DFT results

alpha-quartz SiO2 (P3221), substitutional Fe on the Si site (FeSi), charge -1, spin 5/2, about C2 symmetry, nucleus: O with 1 Si at 1.58 Å and 1 Fe at 1.83 Å, 1.83 Å from the atom with the most spin, mean of 2 alike by HSE06 => principal ¹⁷O hyperfine value (smallest in size) -11.8 MHz, principal ¹⁷O hyperfine value (middle in size) -14.0 MHz, principal ¹⁷O hyperfine value (largest in size) -18.3 MHz, core-polarization part of the isotropic ¹⁷O hyperfine coupling 4.09 MHz
zinc-blende AlP (F-43m), interstitial O, neutral, 1e20 defects/cm³ by r2SCAN + T-matrix and Boltzmann transport (remark: this method missed its lab check; rough, as an atom is too loosely held to be harmonic; its structure depends on the supercell's size) => mean phonon-defect scattering rate (1 THz) 0.13 ns⁻¹, mean phonon-defect scattering rate (1.5 THz) 24 ns⁻¹, mean phonon-defect scattering rate (2 THz) 8.0 ns⁻¹, mean phonon-defect scattering rate (3 THz) 14 ns⁻¹, mean phonon-defect scattering rate (4 THz) 54 ns⁻¹, mean phonon-defect scattering rate (6 THz) 71 ns⁻¹
α-Al2O3, O self-interstitial (O_i), net spin 0 μB at charge 0 and 1 μB at charge -1 by HSE06 (remark: one charge is never the lowest (negative U); from an extrapolated curve; such values missed their lab check) => relaxation energy (charge -1, from the geometry of charge 0) 4.66 eV, Huang Rhys factor (charge -1, from the geometry of charge 0) 70
Co(0001) with 1.2 I/nm² on the terrace, etch step *Co + *I → CoI(g) (the Co is an adatom, and takes I from the terrace), 0.84 nm² cell by RPBE//r2SCAN+rVV10 (remark: not checked against measurements; a higher saddle may lie on the way; the open-shell product is less sure) => overall barrier (largest rise from any state to a later one, desorption included) 3.02 eV
freestanding corundum-type Ga2O3 (α phase, R-3c) nanosheet with (01-12) faces and a thickness of 6 cation layers, indexed on a 5.0 × 5.0 × 13.4 Å cell, bare by r2SCAN+rVV10 (remark: not checked against measurements) => surface energy (mean of both faces) 1.8 J/m², energy relative to the bulk β (C2/m) phase 492.2 meV per cation, energy of the crystal that it was cut from relative to the bulk β (C2/m) phase -1.3 meV per cation, magnitude of the difference between its faces' vacuum levels 0.00 eV
amorphous InGaZnO4 (cooled at 3 K/ps), O atom (neighbours In at 2.02 Å (which has 5 O), In at 2.05 Å (5 O), In at 2.17 Å (5 O); 2.24 Å from the defect) at an O vacancy (charge +2; the missing O was bonded to 3 In; nearest metals In at 2.3 Å, In at 2.6 Å, In at 2.7 Å, Ga at 2.8 Å and Ga at 3.1 Å), 1 eV broadening, energy scale calibrated to ZnO's measured peak by r2SCAN with half a core hole (remark: such values missed their lab check; a learned potential made the glass) => onset of the O K-edge absorption (where the cross-section reaches 0.25 Mb) 530.99 eV, centroid of the O K-edge absorption (over 528 to 548 eV) 538.39 eV, peak energy of the O K-edge absorption (1st of 3 peaks) 532.8 eV, peak energy of the O K-edge absorption (2nd of 3 peaks) 536.5 eV, peak energy of the O K-edge absorption (3rd of 3 peaks) 538.8 eV
HF adsorbed on clean Ge(100)-p(2×2) with tilted dimers, 0.8 molecules nm⁻², removal of one surface atom as GeF(g), 1.28 nm² cell by RPBE//r2SCAN+rVV10 (remark: not checked against measurements; an upper bound) => removal energy (at the easiest site found, with any ligands taken from the surface) 3.41 eV
amorphous In-Ga-Zn oxide (In:Ga:Zn = 4:1:1), O atom (bonded to 3 In and 1 Ga; 3.92 Å from the defect) at an O vacancy holding one H (charge -1; as H on metal; the missing O was bonded to 3 In and 1 Ga; nearest metals In at 1.6 Å, In at 1.7 Å, In at 2.5 Å, In at 3.3 Å and In at 3.4 Å) by HSE06 on r2SCAN geometries (remark: such values missed their lab check; a learned potential made the glass; it may ionize in a larger cell; metals trap two of the electrons, and in HSE06 such forms are almost never as stable as charge +1) => quadrupole coupling C_Q of ¹⁷O 4.09 MHz